First-principles data

| formula | space group | theory | result |
|---|---|---|---|
| TiIrZnGa | F-43m | r2SCAN | Ir–Ga nearest-neighbor distance 2.65 Å; Ti–Ir nearest-neighbor distance 2.65 Å; Ti–Zn nearest-neighbor distance 2.65 Å |
| Y2Pd4SnGe3 | P-4m2 | r2SCAN | Pd–Ge nearest-neighbor distance 2.42 Å; Pd–Sn nearest-neighbor distance 2.64 Å; Y–Ge nearest-neighbor distance 3.17 Å |
| Sc6ZnGa5 | Cmmm | r2SCAN | Sc–Ga nearest-neighbor distance 2.85 Å; Sc–Zn nearest-neighbor distance 2.89 Å |
| V3CrFe2 | P4/mmm | r2SCAN | V–Fe nearest-neighbor distance 2.54 Å; V–Cr nearest-neighbor distance 2.56 Å |
| CuNi2Fe3(PO4)6 | R3 | r2SCAN+U | P–O nearest-neighbor distance 1.51 Å; Fe–O nearest-neighbor distance 1.90 Å; Cu–O nearest-neighbor distance 1.93 Å; Ni–O nearest-neighbor distance 2.10 Å |
| Ba3MgAg2 | P4/mmm | r2SCAN | Ba–Ag nearest-neighbor distance 3.51 Å; Ba–Mg nearest-neighbor distance 3.79 Å |
| Mg2NiGa3 | Cmcm | r2SCAN | Ni–Ga nearest-neighbor distance 2.47 Å; Mg–Ga nearest-neighbor distance 2.85 Å |
| LiTa3B8 | P6/mmm | r2SCAN | nearest-neighbour B–B distance 1.77 Å; Ta–B nearest-neighbor distance 2.40 Å; Li–B nearest-neighbor distance 2.54 Å |
| Ni2MnSe6 | C2/m | r2SCAN+rVV10 | Ni–Se nearest-neighbor distance 2.36 Å; Mn–Se nearest-neighbor distance 2.47 Å |
| Cs4AuSF | I4mm | r2SCAN+rVV10 | Cs–F nearest-neighbor distance 2.78 Å; Cs–S nearest-neighbor distance 3.38 Å; Cs–Au nearest-neighbor distance 3.53 Å |
| Na2Po5 | C2/m | r2SCAN+rVV10 | nearest-neighbour Po–Po distance 3.12 Å; Na–Po nearest-neighbor distance 3.34 Å |
| HgBe2Br6 | C2/c | r2SCAN+rVV10 | Be–Br nearest-neighbor distance 2.16 Å; Hg–Br nearest-neighbor distance 2.61 Å |
| SrLaMg4 | F-43m | r2SCAN | nearest-neighbour Mg–Mg distance 3.12 Å; La–Mg nearest-neighbor distance 3.70 Å; Sr–Mg nearest-neighbor distance 3.71 Å |
| La5MgCu4 | P4/mmm | r2SCAN | La–Cu nearest-neighbor distance 3.10 Å; La–Mg nearest-neighbor distance 3.51 Å |
| KPdCmO3 | C2/m | r2SCAN | Pd–O nearest-neighbor distance 1.99 Å; Cm–O nearest-neighbor distance 2.32 Å; K–O nearest-neighbor distance 2.65 Å |
| Y5Ge2Sb2 | Cmce | r2SCAN+rVV10 | Y–Ge nearest-neighbor distance 2.92 Å; Y–Sb nearest-neighbor distance 3.08 Å |
| Yb5Sn3 | I4/mcm | r2SCAN | nearest-neighbour Sn–Sn distance 2.91 Å; Yb–Sn nearest-neighbor distance 3.14 Å |
| Sr4Ni | Pm-3m | r2SCAN | Sr–Ni nearest-neighbor distance 3.01 Å; nearest-neighbour Sr–Sr distance 4.25 Å |
| ScW2Tc3 | P4/mmm | r2SCAN | W–Tc nearest-neighbor distance 2.64 Å; Sc–Tc nearest-neighbor distance 2.84 Å |
| selenium disulfide | P1 | r2SCAN+rVV10 | nearest-neighbour S–S distance 1.96 Å; Se–S nearest-neighbor distance 2.18 Å |
| SrCuIn4 | Cmcm | r2SCAN | Cu–In nearest-neighbor distance 2.65 Å; nearest-neighbour In–In distance 2.98 Å; Sr–In nearest-neighbor distance 3.33 Å |
| BaMg2ZnGe | I4mm | r2SCAN | Zn–Ge nearest-neighbor distance 2.59 Å; Mg–Ge nearest-neighbor distance 2.81 Å; Ba–Ge nearest-neighbor distance 3.49 Å |
| Pt12Zn3Al | P4/mmm | r2SCAN | Pt–Al nearest-neighbor distance 2.74 Å; nearest-neighbour Pt–Pt distance 2.74 Å; Pt–Zn nearest-neighbor distance 2.75 Å |
| Tl-2234 (Tl-2234) | - | r2SCAN+U | Cu–O nearest-neighbor distance 1.93 Å; Tl–O nearest-neighbor distance 1.98 Å; Ca–O nearest-neighbor distance 2.47 Å; Ba–O nearest-neighbor distance 2.72 Å |